DFT results

Calculations on the ligand transfer F* + Sn(acac)2 → acac* + SnF(acac), which hands acac to a top Hf atom (originally bonded to 6 F) on HfF4(100) (1.52 nm² cell) with r2SCAN+rVV10 yield a length of the newly formed O-Hf bond in the product of 2.09 Å.

Calculations on the reaction C4H10N* + H2O → BuNH2 + OH* at a full inhibitor layer of butylamine (bound by BuNH2 + OH* → C4H10N* + H2O; 4.2 per nm²) on OH-terminated amorphous HfO2 (6.7 OH nm⁻²) (1.19 nm² cell) with r2SCAN+rVV10 (remark: one patch of a glass that a learned potential made) yield a length of the new O-Hf bond in the product of 2.22 Å.